| crystal | symmetry | method | result |
|---|---|---|---|
| Lu2PS | R-3m | r2SCAN | electrical resistivity due to phonon scattering at 300 K in the direction of highest conductivity, calculated with r²SCAN 13.24 micro-ohm cm; ρ_max/ρ_min over crystal directions in r2SCAN 1.16; electrical resistivity due to phonon scattering at 77 K, calculated with Ziman's formula and the r2SCAN functional 2.21 micro-ohm cm; r2SCAN relative temperature coefficient of the electron-phonon resistivity, d(ln ρ)/dT, at 300 K 0.368 % per K; τ_Drude (300 K, r2SCAN) 11.4 fs; r2SCAN plasma frequency 5.56 eV |
| TcOsAl2 | P4/mmm | r2SCAN | electrical resistivity due to phonon scattering at 300 K in the direction of highest conductivity, calculated with r²SCAN 16.05 micro-ohm cm; ρ_max/ρ_min over crystal directions in r2SCAN 9.98; electrical resistivity due to phonon scattering at 77 K, calculated with Ziman's formula and the r2SCAN functional 2.90 micro-ohm cm; r2SCAN relative temperature coefficient of the electron-phonon resistivity, d(ln ρ)/dT, at 300 K 0.382 % per K; τ_Drude (300 K, r2SCAN) 14.6 fs; r2SCAN plasma frequency 3.83 eV |
| damiaoite (PtIn2) | - | r2SCAN | electrical resistivity due to phonon scattering at 300 K in the direction of highest conductivity, calculated with r²SCAN 5.77 micro-ohm cm; ρ_max/ρ_min over crystal directions in r2SCAN 1; electrical resistivity due to phonon scattering at 77 K, calculated with Ziman's formula and the r2SCAN functional 1.15 micro-ohm cm; r2SCAN relative temperature coefficient of the electron-phonon resistivity, d(ln ρ)/dT, at 300 K 0.35 % per K; τ_Drude (300 K, r2SCAN) 13.4 fs; r2SCAN plasma frequency 7.97 eV |
| ThGe | Fm-3m | r2SCAN | electrical resistivity due to phonon scattering at 300 K in the direction of highest conductivity, calculated with r²SCAN 37.26 micro-ohm cm; ρ_max/ρ_min over crystal directions in r2SCAN 1; electrical resistivity due to phonon scattering at 77 K, calculated with Ziman's formula and the r2SCAN functional 6.05 micro-ohm cm; r2SCAN relative temperature coefficient of the electron-phonon resistivity, d(ln ρ)/dT, at 300 K 0.36 % per K; electron mean free time in the Drude model at 300 K 55.7 fs; r2SCAN plasma frequency 1.54 eV |
| ScCuBe4 | P-6m2 | r2SCAN | electrical resistivity due to phonon scattering at 300 K in the direction of highest conductivity, calculated with r²SCAN 10.08 micro-ohm cm; ρ_max/ρ_min over crystal directions in r2SCAN 1.72; electrical resistivity due to phonon scattering at 77 K, calculated with Ziman's formula and the r2SCAN functional 0.97 micro-ohm cm; temperature coefficient of the phonon-limited resistivity at 300 K 0.464 % per K; τ_Drude (300 K, r2SCAN) 13.4 fs; r2SCAN plasma frequency 5.11 eV |
| SrPdAg4 | P-6m2 | r2SCAN | electrical resistivity due to phonon scattering at 300 K in the direction of highest conductivity, calculated with r²SCAN 5.55 micro-ohm cm; ρ_max/ρ_min over crystal directions in r2SCAN 1.4; electrical resistivity due to phonon scattering at 77 K, calculated with Ziman's formula and the r2SCAN functional 1.45 micro-ohm cm; r2SCAN relative temperature coefficient of the electron-phonon resistivity, d(ln ρ)/dT, at 300 K 0.343 % per K; electron mean free time in the Drude model at 300 K 22.7 fs; r2SCAN plasma frequency 5.60 eV |
| ScRu6P4 | P-6m2 | r2SCAN | electrical resistivity due to phonon scattering at 300 K in the direction of highest conductivity, calculated with r²SCAN 23.74 micro-ohm cm |
| Sc2ON | R-3m | r2SCAN | electrical resistivity due to phonon scattering at 300 K in the direction of highest conductivity, calculated with r²SCAN 10.35 micro-ohm cm; ρ_max/ρ_min over crystal directions in r2SCAN 1.3; electrical resistivity due to phonon scattering at 77 K, calculated with Ziman's formula and the r2SCAN functional 0.33 micro-ohm cm; r2SCAN relative temperature coefficient of the electron-phonon resistivity, d(ln ρ)/dT, at 300 K 0.50 % per K; electron mean free time in the Drude model at 300 K 13.3 fs; r2SCAN plasma frequency 5.73 eV |
| Li3Pd2 | R-3m | r2SCAN | electrical resistivity due to phonon scattering at 300 K in the direction of highest conductivity, calculated with r²SCAN 6.56 micro-ohm cm; ρ_max/ρ_min over crystal directions in r2SCAN 1.74; electrical resistivity due to phonon scattering at 77 K, calculated with Ziman's formula and the r2SCAN functional 1.59 micro-ohm cm; r2SCAN relative temperature coefficient of the electron-phonon resistivity, d(ln ρ)/dT, at 300 K 0.373 % per K; τ_Drude (300 K, r2SCAN) 22.8 fs; r2SCAN plasma frequency 4.84 eV |
| Ni2BeSi | Fm-3m | r2SCAN | electrical resistivity due to phonon scattering at 300 K in the direction of highest conductivity, calculated with r²SCAN 7.90 micro-ohm cm; ρ_max/ρ_min over crystal directions in r2SCAN 1; electrical resistivity due to phonon scattering at 77 K, calculated with Ziman's formula and the r2SCAN functional 1.02 micro-ohm cm; r2SCAN relative temperature coefficient of the electron-phonon resistivity, d(ln ρ)/dT, at 300 K 0.39 % per K; τ_Drude (300 K, r2SCAN) 10.6 fs; r2SCAN plasma frequency 7.64 eV |
| BaPdC3 | P6/mmm | r2SCAN | electrical resistivity due to phonon scattering at 300 K in the direction of highest conductivity, calculated with r²SCAN 8.62 micro-ohm cm; ρ_max/ρ_min over crystal directions in r2SCAN 42.62; electrical resistivity due to phonon scattering at 77 K, calculated with Ziman's formula and the r2SCAN functional 2.36 micro-ohm cm; r2SCAN relative temperature coefficient of the electron-phonon resistivity, d(ln ρ)/dT, at 300 K 0.42 % per K; τ_Drude (300 K, r2SCAN) 21.2 fs; r2SCAN plasma frequency 4.25 eV |
| YGeH | Cmcm | r2SCAN | electrical resistivity due to phonon scattering at 300 K in the direction of highest conductivity, calculated with r²SCAN 18.91 micro-ohm cm |
| LiCa2Mg3 | P6_3/mmc | r2SCAN | electrical resistivity due to phonon scattering at 300 K in the direction of highest conductivity, calculated with r²SCAN 11.35 micro-ohm cm; ρ_max/ρ_min over crystal directions in r2SCAN 1.13; electrical resistivity due to phonon scattering at 77 K, calculated with Ziman's formula and the r2SCAN functional 1.67 micro-ohm cm; r2SCAN relative temperature coefficient of the electron-phonon resistivity, d(ln ρ)/dT, at 300 K 0.37 % per K; electron mean free time in the Drude model at 300 K 17.1 fs; r2SCAN plasma frequency 4.92 eV |
| GaHf2GeTe2 | P-4m2 | r2SCAN | electrical resistivity due to phonon scattering at 300 K in the direction of highest conductivity, calculated with r²SCAN 15.27 micro-ohm cm; ρ_max/ρ_min over crystal directions in r2SCAN 5.65; electrical resistivity due to phonon scattering at 77 K, calculated with Ziman's formula and the r2SCAN functional 3.39 micro-ohm cm; r2SCAN relative temperature coefficient of the electron-phonon resistivity, d(ln ρ)/dT, at 300 K 0.358 % per K; τ_Drude (300 K, r2SCAN) 16.9 fs; r2SCAN plasma frequency 3.71 eV |
| ordered Zr0.5Ti1.5As | I4mm | r2SCAN | electrical resistivity due to phonon scattering at 300 K in the direction of highest conductivity, calculated with r²SCAN 25.38 micro-ohm cm; ρ_max/ρ_min over crystal directions in r2SCAN 5.2; electrical resistivity due to phonon scattering at 77 K, calculated with Ziman's formula and the r2SCAN functional 4.16 micro-ohm cm; r2SCAN relative temperature coefficient of the electron-phonon resistivity, d(ln ρ)/dT, at 300 K 0.383 % per K; τ_Drude (300 K, r2SCAN) 12.9 fs; r2SCAN plasma frequency 3.31 eV |
| LaSiH | Cmcm | r2SCAN | electrical resistivity due to phonon scattering at 300 K in the direction of highest conductivity, calculated with r²SCAN 24.27 micro-ohm cm; ρ_max/ρ_min over crystal directions in r2SCAN 1.96; electrical resistivity due to phonon scattering at 77 K, calculated with Ziman's formula and the r2SCAN functional 4.19 micro-ohm cm; temperature coefficient of the phonon-limited resistivity at 300 K 0.42 % per K; τ_Drude (300 K, r2SCAN) 20.3 fs; r2SCAN plasma frequency 2.65 eV |